Simulation summary

Ti₂GeO₆ (No. 136) by r2SCAN+U+rVV10 -> total magnetic moment per atom 0.00 μB/atom
Ni₂CoSc₄ (No. 139) by revTPSS (remark: the magnetic order is undecided) -> total magnetic moment per atom 0.04 μB/atom
RhHf₃O (No. 63) by r²SCAN -> total magnetic moment per atom 0.00 μB/atom
HfSr₆O₈ (No. 225) by HSE06 -> total magnetic moment per atom 0.00 μB/atom
Tl₄Er₃ (No. 148) by r²SCAN (remark: 4f moments left out) -> total magnetic moment per atom 0.00 μB/atom
Y2Pd2Al (Immm) by r²SCAN -> total magnetic moment per atom 0.00 μB/atom
Nd₂BaS₄ (No. 122) by r2SCAN+rVV10 (remark: 4f moments left out) -> total magnetic moment per atom 0.00 μB/atom
TiZn₂ON₂ (No. 186) by r²SCAN -> total magnetic moment per atom 0.00 μB/atom
Tl3Sn2Bi4 (Cccm) by r2SCAN+rVV10 -> total magnetic moment per atom 0.00 μB/atom
Re₂N (No. 162) by r²SCAN -> total magnetic moment per atom 0.00 μB/atom
AuPd₄ (No. 87) by r²SCAN -> total magnetic moment per atom 0.26 μB/atom
As₂Te₂S (No. 166) by r2SCAN+rVV10 -> total magnetic moment per atom 0.00 μB/atom
Cs2Cu2TiTe4 (C222) by r2SCAN+rVV10 -> total magnetic moment per atom 0.00 μB/atom
Al₂V (No. 141) by r²SCAN -> total magnetic moment per atom 0.00 μB/atom
SrSbSe₂F (No. 129) by r2SCAN+rVV10 -> total magnetic moment per atom 0.00 μB/atom
Sn₂Au₂Ba (No. 129) by r²SCAN -> total magnetic moment per atom 0.00 μB/atom
Ti₂CrO₅ (No. 2) by r2SCAN+U -> total magnetic moment per atom 0.00 μB/atom
Hg₂GeSiP₄ (No. 82) by r2SCAN+rVV10 -> total magnetic moment per atom 0.00 μB/atom
SnPdF₆ (No. 148) by r²SCAN -> total magnetic moment per atom 0.00 μB/atom
InAsF₆ (No. 148) by r2SCAN+rVV10 -> total magnetic moment per atom 0.00 μB/atom
GdMgSn (I4/mmm) by r²SCAN -> total magnetic moment per atom 0.00 μB/atom
Ga₂Pr₂I (No. 194) by rev-vdW-DF2 (remark: 4f moments left out) -> total magnetic moment per atom 0.00 μB/atom
CdMgSi₂As₄ (No. 82) by r²SCAN -> total magnetic moment per atom 0.00 μB/atom
beta-AuSe by rev-vdW-DF2 -> total magnetic moment per atom 0.00 μB/atom